C4H5IN2O [P-1], at 8 GPa
functional: PBE0-1/3
calculated band gap: 5.64 eV

MgZrIrAl [#216]
functional: GGA-PBEsol
ε(0): 37.2